DFT results

We ran RPBE+D3 on a sheet of Bi2Te3 (two layers, parallel, Te over Bi) and found that its IP is 5.13 eV.